Relaxed structures from a DFT study of a free-standing (001) film of 6 cation layers cut from monoclinic (P21/c) HfO2; 2×1 cell, bare, doped with 2 Dy for Hf and 1 O vacancy per 53 Å² cell

They can include metastable forms, forms that only their symmetry keeps from distorting, and reference structures, such as a clean host or a free molecule. Many lattices were held, and may come from another functional. Learned potentials proposed many of the starting structures, and made any amorphous part.

A film (2 Dy, 22 Hf and 47 O atoms), relaxed in r2SCAN+rVV10:
71
Lattice="10.1736 0 0 0 5.1829 0 0 0 29.3" pbc="T T F"
O 4.03 1.529 7.024
O 9.115 1.53 7.008
O 1.245 4.186 7.367
O 6.323 4.187 7.367
Hf 2.807 0.251 7.932
Hf 7.892 0.254 7.92
Hf 0.072 2.777 8.168
Hf 5.156 2.782 8.178
O 1.579 1.565 8.672
O 6.663 1.564 8.673
O 3.577 3.884 9.088
O 8.666 3.886 9.069
O 3.945 1.218 9.59
O 9.034 1.221 9.565
O 0.796 3.512 10.103
O 5.886 3.524 10.109
Hf 2.474 2.383 10.49
Hf 7.562 2.382 10.476
Hf 4.711 4.966 10.884
Hf 9.805 4.972 10.862
O 1.285 0.93 11.235
O 6.353 0.946 11.248
O 3.134 3.884 11.826
O 8.222 3.886 11.804
O 8.69 1.359 12.112
O 3.601 1.367 12.159
O 0.363 4.305 12.756
O 5.446 4.291 12.785
Hf 2.063 0.234 13.095
Hf 7.148 0.241 13.078
Hf 4.259 2.825 13.533
Hf 9.363 2.818 13.481
O 0.889 1.719 13.804
O 5.943 1.703 13.844
O 7.788 3.922 14.447
O 2.707 3.934 14.482
O 8.28 1.267 14.679
O 3.19 1.253 14.764
O 10.108 3.485 15.348
O 5 3.493 15.461
Hf 1.623 2.378 15.701
Hf 6.726 2.393 15.676
Hf 8.952 4.985 16.076
Hf 3.807 4.981 16.173
O 0.466 0.893 16.401
O 5.501 0.915 16.464
O 2.292 3.827 17.1
O 7.354 3.904 17.056
O 7.863 1.384 17.241
O 2.737 1.316 17.371
O 9.726 4.265 17.89
Hf 6.356 0.278 18.264
O 4.523 4.363 18.26
Hf 1.19 0.196 18.365
Hf 8.502 2.873 18.686
Hf 3.31 2.759 18.792
O 10.104 1.636 19.03
O 5.006 1.555 19.164
O 6.856 3.965 19.617
O 1.953 3.984 19.712
O 7.496 1.341 19.816
O 2.299 1.316 19.979
O 9.234 3.722 20.446
Dy 3.985 0.085 20.598
O 4.184 3.163 20.915
Dy 0.547 2.312 20.989
Hf 6.08 2.499 20.988
Hf 7.947 5.031 21.335
O 5.833 0.65 21.693
O 9.467 0.897 21.99
O 7.147 3.472 22.292

A film (2 Dy, 22 Hf and 47 O atoms), relaxed in r2SCAN+rVV10:
71
Lattice="10.1736 0 0 0 5.1829 0 0 0 29.3" pbc="T T F"
O 4.065 1.524 6.983
O 9.145 1.528 6.987
O 1.27 4.185 7.332
O 6.361 4.182 7.343
Hf 2.839 0.249 7.891
Hf 7.926 0.25 7.899
Hf 0.102 2.778 8.141
Hf 5.189 2.773 8.144
O 1.611 1.563 8.634
O 6.697 1.559 8.647
O 3.61 3.879 9.04
O 8.695 3.883 9.055
O 3.978 1.213 9.544
O 9.066 1.218 9.55
O 0.832 3.518 10.068
O 5.911 3.507 10.087
Hf 2.507 2.381 10.446
Hf 7.593 2.376 10.459
Hf 4.748 4.968 10.844
Hf 9.83 4.963 10.842
O 1.305 0.937 11.204
O 6.399 0.928 11.215
O 3.17 3.882 11.773
O 8.248 3.879 11.795
O 3.634 1.362 12.101
O 8.721 1.357 12.112
O 0.4 4.282 12.724
O 5.468 4.317 12.762
Hf 2.092 0.234 13.045
Hf 7.179 0.24 13.071
Hf 4.309 2.812 13.475
Hf 9.377 2.825 13.478
O 0.887 1.694 13.794
O 6.017 1.738 13.784
O 2.745 3.926 14.411
O 7.813 3.928 14.456
O 3.219 1.258 14.683
O 8.315 1.262 14.712
O 10.146 3.529 15.343
O 5.019 3.433 15.406
Hf 1.658 2.395 15.636
Hf 6.763 2.381 15.685
Hf 3.87 4.972 16.074
Hf 8.946 4.972 16.113
O 5.621 0.83 16.336
O 0.426 0.966 16.438
O 2.31 3.857 16.998
O 7.403 3.866 17.087
O 2.765 1.333 17.26
O 7.902 1.373 17.333
O 9.721 4.283 18.001
O 4.592 4.358 18.009
Hf 6.356 0.219 18.255
Hf 1.165 0.326 18.289
Hf 3.438 2.799 18.584
Hf 8.529 2.82 18.822
O 5.112 1.694 18.866
O 0.002 1.688 19.201
O 1.994 4.054 19.529
O 6.841 3.878 19.66
O 7.427 1.258 19.932
O 2.431 1.361 19.904
O 4.093 3.286 20.615
O 9.249 3.655 20.716
Hf 5.819 2.291 20.822
Dy 0.997 2.836 20.982
Hf 3.315 5.065 21.012
Dy 7.627 4.79 21.496
O 5.143 0.57 21.605
O 1.926 4.49 22.19
O 6.794 3.07 22.317

A film (2 Dy, 22 Hf and 47 O atoms), relaxed in r2SCAN+rVV10:
71
Lattice="10.1736 0 0 0 5.1829 0 0 0 29.3" pbc="T T F"
O 4.045 1.528 6.989
O 9.124 1.531 6.993
O 1.246 4.189 7.345
O 6.336 4.187 7.363
Hf 2.821 0.249 7.897
Hf 7.907 0.253 7.908
Hf 0.081 2.778 8.151
Hf 5.166 2.772 8.157
O 1.596 1.568 8.637
O 6.681 1.566 8.654
O 3.587 3.879 9.052
O 8.673 3.884 9.068
O 3.962 1.21 9.546
O 9.049 1.219 9.554
O 0.808 3.512 10.081
O 5.882 3.496 10.112
Hf 2.49 2.383 10.449
Hf 7.576 2.377 10.467
Hf 9.809 4.963 10.85
Hf 4.729 4.973 10.856
O 1.29 0.931 11.202
O 6.389 0.917 11.215
O 3.148 3.885 11.786
O 8.225 3.88 11.808
O 3.618 1.372 12.091
O 8.706 1.358 12.111
O 0.378 4.286 12.732
O 5.433 4.344 12.793
Hf 2.077 0.23 13.04
Hf 7.162 0.245 13.077
Hf 4.285 2.814 13.482
Hf 9.359 2.822 13.484
O 0.875 1.697 13.789
O 6.007 1.765 13.77
O 2.718 3.928 14.432
O 7.79 3.927 14.465
O 3.211 1.25 14.645
O 8.295 1.258 14.704
O 10.124 3.517 15.345
O 4.974 3.405 15.444
Hf 1.647 2.39 15.623
Hf 6.737 2.385 15.681
Hf 3.867 5.007 16.074
Hf 8.914 4.959 16.114
O 5.631 0.796 16.307
O 0.413 0.94 16.418
O 2.28 3.882 17.039
O 7.355 3.867 17.095
O 2.783 1.383 17.165
O 7.88 1.367 17.309
O 9.712 4.207 17.969
O 4.514 4.48 18.077
Hf 1.221 0.199 18.195
Hf 6.315 0.256 18.282
Hf 3.429 2.839 18.628
O 5.152 1.844 18.803
Hf 8.445 2.802 18.777
O 10.07 1.512 19.141
O 2.376 1.308 19.601
O 6.882 3.918 19.649
O 1.831 3.969 19.682
O 7.403 1.293 19.9
Hf 0.858 2.416 20.64
O 3.955 3.199 20.734
O 9.301 3.468 20.729
Hf 5.787 2.374 20.845
Dy 3.212 0.101 21.206
O 5.309 0.582 21.54
Dy 7.704 4.827 21.47
O 1.464 1.215 22.044
O 6.776 3.187 22.311

A film (2 Dy, 22 Hf and 47 O atoms), relaxed in r2SCAN+rVV10:
71
Lattice="10.1736 0 0 0 5.1829 0 0 0 29.4" pbc="T T F"
O 3.839 1.414 6.991
O 8.928 1.411 6.99
O 1.085 4.058 7.285
O 6.166 4.06 7.291
Hf 2.614 0.141 7.897
Hf 7.701 0.141 7.896
Hf 4.985 2.681 8.12
Hf 10.075 2.682 8.116
O 1.363 1.426 8.667
O 6.451 1.429 8.665
O 3.415 3.782 9.034
O 8.505 3.784 9.026
O 3.742 1.121 9.559
O 8.829 1.124 9.562
O 0.668 3.481 9.998
O 5.748 3.475 10.008
Hf 2.281 2.281 10.46
Hf 7.363 2.276 10.459
Hf 4.537 4.859 10.829
Hf 9.629 4.859 10.823
O 1.035 0.913 11.281
O 6.121 0.905 11.278
O 2.968 3.788 11.776
O 8.061 3.782 11.762
O 8.476 1.238 12.13
O 3.4 1.253 12.118
O 0.261 4.072 12.634
O 5.333 4.086 12.655
Hf 1.873 0.126 13.072
Hf 6.944 0.124 13.077
Hf 4.088 2.714 13.489
Hf 9.174 2.721 13.458
O 0.565 1.436 13.939
O 5.669 1.456 13.947
O 2.55 3.823 14.443
O 7.626 3.801 14.406
O 2.986 1.204 14.677
O 8.058 1.163 14.733
O 10.021 3.554 15.218
O 4.963 3.562 15.288
Hf 1.393 2.273 15.675
Hf 6.525 2.266 15.716
Hf 3.704 4.906 16.111
Hf 8.743 4.86 16.099
O 10.165 1.114 16.752
O 5.069 1.257 16.75
O 7.33 3.647 17.021
O 2.399 1.058 17.101
O 2.171 3.672 17.07
O 7.609 1.115 17.324
O 9.755 3.982 17.776
O 4.421 4.325 17.975
Dy 3.763 2.316 18.248
Hf 1.13 5.175 18.301
Hf 8.668 2.419 18.453
Dy 6.247 5.169 18.713
O 10.163 1.328 19.358
O 7.804 3.86 19.598
O 2.514 1.009 19.733
O 5.223 1.801 19.774
O 7.774 1.358 20.182
O 0.641 3.988 20.25
O 5.337 4.393 20.838
Hf 9.105 5.11 20.941
Hf 1.261 2.151 20.971
Hf 6.719 2.937 21.242
Hf 4.332 0.929 21.338
O 10.168 1.16 22.035
O 2.87 2.113 22.054
O 8.125 3.963 22.171
O 5.718 1.715 22.41

A film (2 Dy, 22 Hf and 47 O atoms), relaxed in r2SCAN+rVV10:
71
Lattice="10.1736 0 0 0 5.1829 0 0 0 29.3" pbc="T T F"
O 3.962 1.455 7.013
O 9.042 1.455 7.022
O 1.202 4.103 7.313
O 6.289 4.101 7.311
Hf 2.735 0.184 7.919
Hf 7.816 0.184 7.926
Hf 0.019 2.726 8.144
Hf 5.106 2.724 8.142
O 1.486 1.473 8.684
O 6.564 1.467 8.701
O 3.537 3.825 9.054
O 8.625 3.83 9.055
O 3.864 1.166 9.583
O 8.944 1.171 9.597
O 0.783 3.516 10.029
O 5.877 3.53 10.023
Hf 2.4 2.322 10.482
Hf 7.48 2.323 10.493
Hf 4.661 4.904 10.85
Hf 9.744 4.9 10.849
O 1.163 0.942 11.287
O 6.234 0.963 11.321
O 3.096 3.827 11.795
O 8.182 3.821 11.792
O 3.521 1.29 12.148
O 8.595 1.273 12.173
O 0.376 4.131 12.665
O 5.468 4.118 12.661
Hf 1.992 0.171 13.091
Hf 7.058 0.172 13.115
Hf 4.209 2.767 13.504
Hf 9.317 2.757 13.488
O 0.73 1.517 13.923
O 5.777 1.495 13.999
O 7.77 3.853 14.437
O 2.679 3.873 14.461
O 3.113 1.236 14.734
O 8.155 1.227 14.788
O 5.089 3.629 15.254
O 10.159 3.562 15.256
Hf 1.546 2.279 15.747
Hf 6.624 2.36 15.734
Hf 3.763 4.926 16.123
Hf 8.914 4.902 16.087
O 0.215 1.017 16.597
O 5.268 1.278 16.85
O 7.325 3.84 17.044
O 2.354 3.685 17.093
O 2.641 1.119 17.258
O 7.773 1.263 17.465
O 9.716 3.97 17.785
O 4.745 4.208 17.825
Dy 1.159 0.027 18.417
Hf 6.324 0.07 18.372
Dy 3.816 2.427 18.518
Hf 8.576 2.707 18.738
O 10.121 1.55 19.362
O 5.074 1.049 19.681
O 7.244 3.951 19.68
O 2.432 1.288 20.12
O 7.553 1.372 20.301
O 9.721 3.775 20.432
O 4.696 3.62 20.479
Hf 0.848 2.329 21.01
Hf 3.775 0.081 21.083
O 2.166 3.919 21.238
Hf 6.106 2.501 21.262
Hf 8.476 5.023 21.298
O 9.875 1.098 22.087
O 4.912 1.215 22.265
O 7.259 3.803 22.287

A film (2 Dy, 22 Hf and 47 O atoms), relaxed in r2SCAN+rVV10:
71
Lattice="10.1736 0 0 0 5.1829 0 0 0 29.3" pbc="T T F"
O 3.958 1.459 7.023
O 9.051 1.459 7.013
O 1.205 4.104 7.311
O 6.291 4.107 7.313
Hf 2.731 0.188 7.927
Hf 7.823 0.188 7.92
Hf 0.021 2.728 8.143
Hf 5.108 2.73 8.145
O 1.479 1.47 8.701
O 6.574 1.477 8.685
O 3.54 3.835 9.056
O 8.625 3.83 9.054
O 3.859 1.176 9.597
O 8.952 1.17 9.584
O 0.791 3.534 10.023
O 5.872 3.521 10.029
Hf 2.394 2.327 10.494
Hf 7.489 2.326 10.482
Hf 4.659 4.904 10.849
Hf 9.749 4.909 10.85
O 6.25 0.948 11.288
O 1.148 0.968 11.322
O 3.097 3.825 11.792
O 8.184 3.831 11.795
O 8.608 1.294 12.149
O 3.509 1.277 12.174
O 0.382 4.123 12.661
O 5.464 4.136 12.665
Hf 1.972 0.177 13.116
Hf 7.08 0.176 13.092
Hf 4.231 2.762 13.489
Hf 9.297 2.772 13.504
O 5.817 1.521 13.924
O 0.691 1.5 13.999
O 2.684 3.858 14.437
O 7.767 3.878 14.461
O 8.201 1.242 14.735
O 3.069 1.233 14.789
O 0.003 3.634 15.254
O 5.073 3.567 15.256
Hf 6.634 2.284 15.748
Hf 1.538 2.365 15.735
Hf 3.828 4.907 16.088
Hf 8.85 4.931 16.123
O 5.302 1.023 16.598
O 0.182 1.283 16.849
O 2.24 3.845 17.044
O 7.441 3.69 17.093
O 7.729 1.124 17.258
O 2.687 1.268 17.465
O 4.631 3.974 17.784
O 9.833 4.213 17.825
Dy 6.246 0.032 18.418
Hf 1.238 0.076 18.371
Dy 8.903 2.432 18.518
Hf 3.489 2.713 18.739
O 5.033 1.553 19.363
O 10.163 1.055 19.68
O 2.159 3.958 19.68
O 7.52 1.295 20.119
O 2.467 1.379 20.302
O 4.635 3.78 20.431
O 9.784 3.625 20.479
Hf 5.936 2.334 21.009
Hf 8.863 0.088 21.081
O 7.253 3.926 21.231
Hf 1.02 2.507 21.262
Hf 3.391 5.03 21.297
O 4.79 1.104 22.087
O 9.999 1.221 22.264
O 2.174 3.81 22.287

A film (2 Dy, 22 Hf and 47 O atoms), relaxed in r2SCAN+rVV10:
71
Lattice="10.1736 0 0 0 5.1829 0 0 0 29.2" pbc="T T F"
O 3.877 1.463 7.005
O 8.95 1.47 7.003
O 1.117 4.115 7.289
O 6.209 4.108 7.289
Hf 2.644 0.196 7.908
Hf 7.727 0.198 7.91
Hf 5.022 2.739 8.126
Hf 10.106 2.741 8.122
O 1.393 1.484 8.672
O 6.47 1.472 8.695
O 3.456 3.84 9.033
O 8.541 3.847 9.041
O 3.769 1.183 9.582
O 8.855 1.189 9.574
O 0.705 3.543 9.996
O 5.799 3.557 9.998
Hf 2.307 2.339 10.473
Hf 7.392 2.336 10.479
Hf 4.576 4.916 10.836
Hf 9.66 4.916 10.825
O 1.07 0.965 11.281
O 6.133 0.995 11.325
O 3.018 3.839 11.768
O 8.095 3.844 11.784
O 8.507 1.301 12.137
O 3.424 1.294 12.164
O 0.301 4.124 12.62
O 5.399 4.109 12.633
Hf 1.89 0.176 13.083
Hf 6.982 0.187 13.103
Hf 4.154 2.769 13.489
Hf 9.202 2.788 13.472
O 0.603 1.514 13.922
O 5.679 1.464 14.019
O 2.625 3.875 14.41
O 7.684 3.88 14.455
O 8.1 1.259 14.71
O 2.976 1.239 14.778
O 5.04 3.65 15.224
O 10.132 3.688 15.198
Hf 1.41 2.326 15.689
Hf 6.559 2.324 15.763
Hf 3.722 4.911 16.08
Hf 8.836 4.968 16.106
O 10.149 1.354 16.688
O 5.024 1.282 16.791
O 2.288 3.646 17.012
O 7.469 3.68 17.094
O 7.595 1.116 17.211
O 2.49 1.015 17.442
O 4.647 4.025 17.746
O 9.862 4.262 17.851
Hf 3.762 2.364 18.349
Dy 9.011 2.334 18.361
Dy 6.288 5.142 18.493
Hf 1.404 4.9 18.668
O 5.283 1.659 19.444
O 0.263 1.199 19.581
O 2.668 3.555 19.592
O 7.774 1.181 20.098
O 2.725 0.992 20.219
O 0.307 3.873 20.361
O 5.385 4.04 20.443
Hf 9.249 0.101 21.049
Hf 6.349 2.367 21.044
Hf 1.5 2.441 21.128
Hf 3.91 4.976 21.308
O 7.895 3.754 21.355
O 5.147 1.198 22.127
O 0.22 1.261 22.177
O 2.734 3.642 22.197

A film (2 Dy, 22 Hf and 47 O atoms), relaxed in r2SCAN+rVV10:
71
Lattice="10.1736 0 0 0 5.1829 0 0 0 29.4" pbc="T T F"
O 3.941 1.561 6.997
O 9.003 1.57 7.016
O 1.152 4.226 7.326
O 6.258 4.207 7.311
Hf 2.707 0.295 7.905
Hf 7.785 0.291 7.921
Hf 5.073 2.827 8.136
Hf 10.153 2.832 8.147
O 1.472 1.602 8.654
O 6.533 1.571 8.701
O 3.5 3.927 9.035
O 8.582 3.938 9.06
O 3.839 1.267 9.567
O 8.917 1.276 9.587
O 5.836 3.631 10.028
O 0.724 3.59 10.053
Hf 2.376 2.432 10.464
Hf 7.449 2.429 10.486
Hf 4.632 5.017 10.844
Hf 9.708 5.009 10.85
O 1.163 1.008 11.233
O 6.201 1.075 11.327
O 3.063 3.948 11.763
O 8.134 3.928 11.798
O 3.501 1.423 12.138
O 8.564 1.383 12.152
O 5.422 4.242 12.683
O 0.306 4.285 12.701
Hf 1.976 0.273 13.06
Hf 7.029 0.279 13.117
Hf 4.188 2.875 13.512
Hf 9.26 2.864 13.477
O 0.732 1.678 13.829
O 5.749 1.6 14.027
O 2.663 3.983 14.397
O 7.704 3.95 14.448
O 3.093 1.347 14.724
O 8.143 1.302 14.754
O 10.044 3.568 15.305
O 5.058 3.741 15.351
Hf 1.494 2.378 15.67
Hf 6.621 2.43 15.769
Hf 8.852 4.998 16.096
Hf 3.779 5.095 16.127
O 0.264 0.977 16.49
O 5.218 1.453 16.888
O 2.27 3.848 16.923
O 7.355 3.865 17.098
O 2.518 1.245 17.237
O 7.843 1.346 17.374
O 9.74 4.139 17.904
O 4.407 4.575 18.058
Hf 1.226 0.068 18.304
Dy 6.358 0.076 18.473
Dy 3.598 2.622 18.475
Hf 8.675 2.679 18.724
O 0.057 1.482 19.195
O 2.054 3.787 19.562
O 7.247 3.721 19.795
O 2.44 1.106 20.056
O 7.527 1.216 20.215
O 4.667 3.327 20.385
O 9.673 3.584 20.546
Hf 1.005 2.325 20.993
Hf 3.367 4.72 21.007
Hf 6.231 2.476 21.224
Hf 8.488 4.905 21.332
O 5.001 0.811 21.412
O 9.945 0.983 21.912
O 2.23 3.539 22.107
O 7.29 3.694 22.403

A film (2 Dy, 22 Hf and 47 O atoms), relaxed in r2SCAN+rVV10:
71
Lattice="10.1736 0 0 0 5.1829 0 0 0 29.3" pbc="T T F"
O 8.972 1.535 7.007
O 3.81 1.55 7.043
O 6.153 4.198 7.329
O 1.091 4.178 7.355
Hf 7.726 0.261 7.898
Hf 2.606 0.27 7.967
Hf 4.974 2.814 8.154
Hf 10.086 2.791 8.173
O 6.47 1.567 8.643
O 1.365 1.542 8.78
O 8.509 3.885 9.008
O 3.411 3.908 9.091
O 3.754 1.239 9.614
O 8.846 1.229 9.557
O 5.723 3.567 10.056
O 0.7 3.654 10.108
Hf 7.361 2.404 10.423
Hf 2.325 2.424 10.551
Hf 4.551 5.002 10.888
Hf 9.683 5.051 10.885
O 6.193 0.974 11.272
O 0.978 1.203 11.424
O 8.084 3.892 11.711
O 3.026 3.911 11.86
O 8.485 1.355 12.069
O 3.525 1.42 12.17
O 5.407 4.228 12.728
O 0.065 4.412 12.879
Hf 7.042 0.205 13.082
Dy 1.931 0.264 13.253
Hf 9.215 2.741 13.332
Hf 4.234 2.817 13.532
O 5.855 1.616 13.905
O 0.694 2.102 14.265
O 7.894 3.864 14.426
O 8.211 1.32 14.669
O 2.776 3.869 14.662
O 3.273 1.277 14.937
O 5.18 3.573 15.353
Hf 6.746 2.366 15.738
Hf 1.878 2.304 15.923
Dy 8.983 5.014 16.108
Hf 3.985 4.914 16.231
O 0.719 0.767 16.521
O 5.628 0.917 16.589
O 7.48 3.73 17.147
O 2.535 3.746 17.22
O 7.978 1.232 17.478
O 2.921 1.204 17.599
O 10.079 3.82 17.733
O 4.833 4.131 18.034
Hf 1.314 0.045 18.414
Hf 6.443 0.13 18.435
Hf 8.707 2.716 18.74
Hf 3.643 2.716 18.874
O 0.105 1.415 19.224
O 5.265 1.544 19.276
O 2.171 3.879 19.744
O 7.281 3.891 19.685
O 7.585 1.221 20.228
O 2.494 1.235 20.299
O 9.692 3.625 20.46
O 4.551 3.573 20.655
Hf 0.928 2.337 21.126
Hf 6.034 2.315 21.162
Hf 8.424 4.866 21.32
Hf 3.29 4.868 21.407
O 4.846 0.941 21.993
O 9.915 0.971 21.962
O 7.226 3.586 22.249
O 2.036 3.597 22.293

A film (2 Dy, 22 Hf and 47 O atoms), relaxed in r2SCAN+rVV10:
71
Lattice="10.1736 0 0 0 5.1829 0 0 0 29.3" pbc="T T F"
O 3.856 1.514 7.02
O 9.023 1.53 7.014
O 1.149 4.146 7.336
O 6.26 4.144 7.257
Hf 7.778 0.238 7.883
Hf 2.647 0.249 7.956
Hf 5.064 2.783 8.103
Hf 10.125 2.79 8.182
O 6.506 1.496 8.668
O 1.376 1.493 8.829
O 3.505 3.883 9.023
O 8.589 3.919 9.009
O 3.785 1.219 9.578
O 8.92 1.28 9.574
O 5.843 3.58 9.96
O 0.787 3.707 10.082
Hf 2.348 2.4 10.505
Hf 7.417 2.364 10.477
Hf 4.657 4.968 10.802
Hf 9.704 5.072 10.905
O 6.161 1.009 11.302
O 1.012 1.334 11.618
O 8.189 3.868 11.7
O 3.063 3.91 11.762
O 8.455 1.245 12.087
O 3.545 1.319 12.097
O 5.45 4.071 12.61
O 0.319 4.479 12.792
Hf 2.125 0.084 13.026
Hf 7.039 0.133 13.123
Dy 9.322 2.745 13.416
Hf 4.271 2.727 13.541
O 5.715 1.351 14.021
O 2.698 3.855 14.411
O 7.748 3.869 14.443
O 2.706 1.334 14.593
O 8.215 1.174 14.766
O 5.092 3.419 15.286
O 0.015 3.433 15.363
Hf 6.766 2.357 15.764
Hf 1.664 2.504 15.953
Hf 8.977 4.929 16.149
Dy 3.93 5.065 16.107
O 0.486 0.912 16.421
O 5.602 1.076 16.706
O 7.475 3.802 17.093
O 2.346 3.915 17.196
O 7.982 1.261 17.478
O 2.75 1.42 17.518
O 4.792 4.175 18.024
O 9.822 4.212 17.963
Hf 1.259 0.223 18.421
Hf 6.337 0.247 18.458
Hf 8.601 2.803 18.781
Hf 3.548 2.857 18.84
O 0.085 1.661 19.187
O 5.114 1.604 19.312
O 2.062 4.012 19.725
O 7.157 3.968 19.692
O 7.475 1.318 20.22
O 2.39 1.332 20.267
O 9.53 3.671 20.564
O 4.437 3.677 20.65
Hf 0.829 2.436 21.131
Hf 5.903 2.414 21.168
Hf 8.284 4.951 21.345
Hf 3.185 4.979 21.401
O 9.815 1.042 21.931
O 4.727 1.046 22.019
O 1.947 3.699 22.286
O 7.069 3.685 22.271

A film (2 Dy, 22 Hf and 47 O atoms), relaxed in r2SCAN+rVV10:
71
Lattice="10.1736 0 0 0 5.1829 0 0 0 29.3" pbc="T T F"
O 8.981 1.53 7.004
O 3.853 1.513 7.125
O 6.17 4.156 7.328
O 1.164 4.095 7.482
Hf 7.698 0.264 7.861
Hf 2.67 0.218 8.058
Hf 10.11 2.717 8.23
Hf 5.005 2.791 8.222
O 6.465 1.511 8.723
O 1.347 1.422 8.859
O 8.616 3.991 8.969
O 3.468 3.861 9.178
O 8.82 1.311 9.534
O 3.746 1.173 9.709
O 5.834 3.568 10.072
O 0.601 3.388 10.326
Hf 7.333 2.306 10.568
Hf 2.263 2.194 10.716
Hf 9.573 5.007 10.685
Hf 4.533 4.872 10.97
O 1.029 0.718 11.434
O 6.16 0.924 11.353
O 8.283 3.795 11.769
O 3.07 3.69 11.917
O 8.544 1.121 12.102
O 3.54 1.196 12.266
O 5.497 4.055 12.714
Hf 7.064 0.099 13.172
Dy 1.979 0.073 13.403
Dy 9.328 2.66 13.51
Hf 4.296 2.659 13.611
O 1.101 1.96 13.877
O 5.957 1.532 14
O 7.839 3.935 14.561
O 2.993 3.839 14.669
O 8.316 1.256 14.836
O 3.265 1.261 14.985
O 0.301 4.032 15.047
O 5.249 3.561 15.407
Hf 6.822 2.396 15.829
Hf 1.732 2.503 15.788
Hf 4.022 4.951 16.242
Hf 9.065 5.002 16.154
O 5.63 0.981 16.64
O 0.447 1.157 16.584
O 7.57 3.856 17.145
O 2.439 3.922 17.176
O 7.976 1.324 17.518
O 2.853 1.369 17.557
O 9.963 4.162 17.877
O 4.817 4.213 18.055
Hf 1.311 0.278 18.421
Hf 6.406 0.267 18.476
Hf 8.683 2.849 18.787
Hf 3.558 2.846 18.857
O 0.096 1.628 19.281
O 5.192 1.657 19.283
O 7.22 3.991 19.704
O 2.115 4.057 19.727
O 7.524 1.337 20.243
O 2.445 1.392 20.288
O 9.609 3.741 20.55
O 4.483 3.697 20.653
Hf 5.963 2.45 21.165
Hf 0.864 2.467 21.166
Hf 3.238 5.006 21.395
Hf 8.347 4.994 21.367
O 4.788 1.071 22
O 9.85 1.097 21.996
O 1.994 3.744 22.296
O 7.133 3.717 22.276

A film (2 Dy, 22 Hf and 47 O atoms), relaxed in r2SCAN+rVV10:
71
Lattice="10.1736 0 0 0 5.1829 0 0 0 29.3" pbc="T T F"
O 9.026 1.49 7.022
O 3.872 1.526 7.06
O 6.192 4.176 7.347
O 1.147 4.148 7.403
Hf 7.776 0.223 7.914
Hf 2.674 0.243 7.987
Hf 10.135 2.746 8.192
Hf 5.029 2.783 8.181
O 6.538 1.549 8.654
O 1.435 1.517 8.782
O 8.55 3.839 9.014
O 3.459 3.882 9.13
O 3.826 1.228 9.636
O 8.911 1.178 9.576
O 5.787 3.551 10.072
O 0.692 3.532 10.162
Hf 7.426 2.378 10.434
Hf 2.381 2.398 10.565
Hf 4.599 4.965 10.913
Hf 9.742 5.007 10.91
O 6.228 0.973 11.273
O 1.138 1.018 11.389
O 8.173 3.86 11.736
O 3.028 3.915 11.88
O 8.548 1.321 12.081
O 3.488 1.382 12.213
O 5.432 4.234 12.724
O 0.232 4.392 12.949
Hf 7.025 0.251 13.115
Hf 1.957 0.347 13.266
Hf 9.218 2.756 13.33
Hf 4.18 2.858 13.583
O 5.857 1.667 13.897
O 0.726 1.865 13.967
O 7.914 3.95 14.409
O 2.721 4.051 14.537
O 8.225 1.429 14.688
O 3.212 1.351 14.827
O 5.127 3.645 15.329
Hf 6.714 2.453 15.752
Dy 1.63 2.468 15.979
Dy 8.973 5.068 16.113
Hf 3.943 5.059 16.202
O 0.77 0.568 16.441
O 5.611 1.009 16.583
O 7.499 3.771 17.132
O 2.658 3.863 17.246
O 7.97 1.269 17.464
O 2.915 1.265 17.615
O 10.145 3.671 17.6
O 4.91 4.167 17.991
Hf 1.366 0.023 18.372
Hf 6.46 0.16 18.44
Hf 8.745 2.714 18.727
Hf 3.697 2.773 18.828
O 0.108 1.371 19.175
O 5.301 1.582 19.275
O 2.192 3.856 19.73
O 7.337 3.928 19.659
O 7.617 1.255 20.228
O 2.518 1.223 20.29
O 9.747 3.639 20.398
O 4.601 3.626 20.627
Hf 0.984 2.352 21.095
Hf 6.062 2.345 21.155
Hf 8.482 4.887 21.282
Hf 3.322 4.89 21.402
O 9.963 0.988 21.932
O 4.867 0.98 21.99
O 7.277 3.62 22.221
O 2.072 3.601 22.278
